- ordered Hf0.5Zr0.5O2 [Pc], W–La defect pair (WHf–LaHf), polar orthorhombic phase, Hf and Zr in alternate (001) planes, charge -1, spin 1, about C1 symmetry, nucleus: W with 7 O at 2.02 to 2.19 Å, part of the defect and with the most spin: PBEsol on HSE06 geometries (remark: transition-metal guests' couplings missed their lab check; much of the isotropic part may be the PAW potential's error; the PAW potential made test molecules' isotropic parts too large; the orbital term is left out, and may be large; the isotropic part lacks core polarization) tungsten-183 isotropic HFCC -113 MHz